Task: estimate the DFT-LDA result for rock-salt ZrO (remark: doubtful).
Answer: average Fermi velocity 6.998 10⁵ m/s

Task: estimate the revTPSS result for WAl in Cmmm, No. 65 (remark: doubtful).
Answer: average Fermi velocity 6.963 10⁵ m/s

Q: What does DFT (PBE) give for Pd3Rh in Pm-3m, No. 221 (remark: doubtful)?
A: The average Fermi velocity is 2.456 10⁵ m/s.

Task: estimate the DFT-LDA result for CoSe in P63/mmc, No. 194 (+1.5% strain along [0001], no Poisson relaxation) (remark: doubtful).
Answer: average Fermi velocity 3.173 10⁵ m/s